Calculated properties

Q: What does rev-vdW-DF2//r2SCAN+rVV10 give for the reaction SiH3CH3(g) → SiH2CH3* + H* (dissociative adsorption; SiH2CH3 goes to the Ge atom and H to the Si atom) at the two atoms of one dimer (bare Si and bare Ge) on clean Si(001)-(2×1) (surface cell area 2.36 nm²) (remark: not checked against measurements)?
A: The reactant adsorption energy (negative if bound) is -0.59 eV and the energy of reaction, from isolated reactants to product is -1.76 eV.

Q: What does r2SCAN+rVV10 give for the ligand transfer F* + SiHCl(CH3)2 → Cl* + SiHF(CH3)2, which hands Cl to a top Zr atom (originally bonded to 6 F) on ZrF₄(100) in the β phase (surface unit cell of 1.54 nm²) (remark: not checked against measurements)?
A: The reactant adsorption energy before reaction (negative means binding) is -0.94 eV, the reaction energy from the separated reactants to the separated products is -0.14 eV, the energy of the adsorbed product state with respect to the separated reactants is -0.97 eV and the energy of the desorbed gaseous product relative to its adsorbed state is 0.83 eV.

Task: estimate the ωB97M-V//r2SCAN+rVV10 result for the etch step (*Ge)(*Si)(*SiH)SiH + HCl(g) → (*Ge)(*SiH)SiHCl + *SiH (HCl breaking the Si-Si back bond; Ge in place of one of the site's Si neighbours) on (2×1)-reconstructed Si(100) carrying one H on every dimer atom (surface unit cell of 1.18 nm²) (remark: not checked against measurements).
Answer: reactant adsorption energy before reaction (negative means binding) -0.19 eV

Q: What does HSE06-D3(BJ)//r2SCAN+rVV10 give for the reaction O-SiPh(OMe)2* + H2O → O-Si(OH)(OMe)2* + C6H6 (co-reactant's ligand exchange; following O-H* + SiPh(OMe)3 → O-SiPh(OMe)2* + MeOH; the grafted Si is bonded to one O of the surface) on hydroxylated α-cristobalite SiO₂(101) with 4.9 single silanols per nm² (surface cell area 1.63 nm²) (remark: not checked against measurements)?
A: The reactant adsorption energy (negative if bound) is -0.74 eV, the reaction energy from separated reactants to separated products is -0.72 eV, the best-site reaction energy including product desorption, from separated reactants to separated products (best of the sites found) is -0.95 eV, the pre-desorption reaction energy, from separated reactants to adsorbed products is -1.12 eV and the energy needed to release the adsorbed product into the gas phase is 0.41 eV.

Q: What does HSE06-D3(BJ)//r2SCAN+rVV10 give for the ligand transfer F* + AlCl3 → Cl* + AlFCl2, which hands Cl to a top Ga atom (originally bonded to 3 F and 2 O) on fluorinated (010)-oriented beta-phase Ga₂O₃, fluorine areal density 11.6×10¹⁴ cm⁻² (surface unit cell of 1.37 nm²) (remark: not checked against measurements; the surface is metastable, as it has a lower form)?
A: The reactant adsorption energy before reaction (negative means binding) is -2.47 eV, the reaction energy from the separated reactants to the separated products is -0.69 eV, the energy of the adsorbed product state with respect to the separated reactants is -2.59 eV and the energy of the desorbed gaseous product relative to its adsorbed state is 1.90 eV.

Task: estimate the ωB97M-V//r2SCAN+rVV10 with a CCSD(T) cluster correction result for the reaction N-SiHCl2* + NH3 → N-SiHCl(NH2)* + HCl (co-reactant's ligand exchange; following N-H* + SiHCl3 → N-SiHCl2* + HCl; the grafted Si is bonded to one NH of the surface) on β-Si₃N₄(0001) with 6.0 surface NH₂ and 6.0 surface NH species per square nanometre (surface cell area 1.50 nm²) (remark: not checked against measurements).
Answer: reactant adsorption energy (negative if bound) -0.34 eV, reaction energy from separated reactants to separated products 0.43 eV, pre-desorption reaction energy, from separated reactants to adsorbed products 0.14 eV and energy needed to release the adsorbed product into the gas phase 0.29 eV

Q: What does r2SCAN+rVV10 give for the reaction MoCl5 → MoCl4* + Cl* (dissociative adsorption) on m-HfO₂(-111) (clean) (surface cell area 1.31 nm²) (remark: not checked against measurements)?
A: The reactant adsorption energy (negative if bound) is -3.59 eV and the energy of reaction, from isolated reactants to product is -3.83 eV.

Task: estimate the ωB97M-V//r2SCAN+rVV10 result for the reaction SiH4(g) + Cl* → H* + SiH3Cl(g) (exchange with a surface group; the two bonds swap partners) at a surface Si atom on Cl-covered Si(001)-2×1, with one C atom just under the site (2.36 nm² cell) (remark: not checked against measurements).
Answer: reactant adsorption energy (negative if bound) -0.17 eV, reaction energy from separated reactants to separated products -0.04 eV, pre-desorption reaction energy, from separated reactants to adsorbed products -0.29 eV and energy needed to release the adsorbed product into the gas phase 0.25 eV

Task: estimate the RPBE//r2SCAN+rVV10 result for the reaction SiHCl3(g) → SiHCl2* + Cl* (dissociative adsorption; the two halves go to the two atoms of one dimer) at whichever two nearby dimer atoms give the lowest path (bare Ge and bare Ge) on clean germanium (001) 2×1 surface under an equibiaxial in-plane strain of −1.5% (surface cell area 2.48 nm²) (remark: not checked against measurements).
Answer: reactant adsorption energy (negative if bound) 0.17 eV and energy of reaction, from isolated reactants to product -0.62 eV

Task: estimate the rev-vdW-DF2//r2SCAN+rVV10 result for the ligand transfer F* + BBr3 → Br* + BFBr2, which hands Br to a top Zn atom (originally bonded to 4 F and 1 O) on F-terminated wurtzite ZnO(10-10) with 11.9 F/nm² (surface unit cell of 1.34 nm²) (remark: not checked against measurements; the surface is metastable, as it has a lower form).
Answer: reactant adsorption energy before reaction (negative means binding) -1.00 eV, reaction energy from the separated reactants to the separated products -1.33 eV, energy of the adsorbed product state with respect to the separated reactants -2.12 eV and energy of the desorbed gaseous product relative to its adsorbed state 0.79 eV

Q: What does HSE06-D3(BJ)//r2SCAN+rVV10 give for the ligand transfer F* + SiHCl(CH3)2 → Cl* + SiHF(CH3)2, which hands Cl to a top Zr atom (originally bonded to 5 F and 3 O) on fluorinated monoclinic ZrO2(-111), with 18.0 F per nm² (1.33 nm² cell) (remark: not checked against measurements; the starting site has a lower form; the surface is metastable, as it has a lower form)?
A: The reactant adsorption energy before reaction (negative means binding) is -0.78 eV and the energy of the adsorbed product state with respect to the separated reactants is 0.26 eV.

Task: estimate the rev-vdW-DF2//r2SCAN+rVV10 result for the ligand transfer O* + SiF4 → O-SiF3* + F*, which hands F to a top Al atom (originally bonded to 3 O) on clean amorphous Al₂O₃ surface (surface unit cell of 1.11 nm²) (remark: not checked against measurements; one patch of a glass that a learned potential made).
Answer: reactant adsorption energy before reaction (negative means binding) -1.81 eV, reaction energy referenced to the separated reactants -1.90 eV and ΔE (separated reactants → product, best site) -1.99 eV

Task: estimate the ωB97M-V//r2SCAN+rVV10 result for the ligand transfer O* + SOCl2 → O-SOCl* + Cl*, which hands Cl to a top In atom (originally bonded to 5 O) on bare bixbyite In2O3(111) (1.78 nm² cell) (remark: not checked against measurements).
Answer: reactant adsorption energy before reaction (negative means binding) -1.04 eV

Task: estimate the RPBE//r2SCAN+rVV10 result for the reaction O-SiH3* + H2O → O-SiH2(OH)* + H2 (co-reactant's ligand exchange; following O-H* + SiH3(NiPr2) → O-SiH3* + HNiPr2; the grafted Si is bonded to one O of the surface) on OH-terminated amorphous InGaZnO₄ (6.9 OH/nm²) (surface cell area 1.16 nm²) (remark: not checked against measurements; one patch of a glass that a learned potential made).
Answer: reactant adsorption energy (negative if bound) -0.20 eV, reaction energy from separated reactants to separated products -0.23 eV, best-site reaction energy including product desorption, from separated reactants to separated products (best of the sites found) -0.80 eV, pre-desorption reaction energy, from separated reactants to adsorbed products -0.21 eV and energy needed to release the adsorbed product into the gas phase -0.03 eV

Q: What does r2SCAN+rVV10 give for the reaction SiH2Cl2(g) → SiH2Cl* + Cl* (dissociative adsorption) at the two atoms of one dimer (bare Si and bare Si) on Si(001)-(2×1):H with one P atom immediately below the reaction site, which is itself not part of the H coverage (surface cell area 2.36 nm²) (remark: not checked against measurements)?
A: The reactant adsorption energy (negative if bound) is -0.32 eV and the energy of reaction, from isolated reactants to product is -1.49 eV.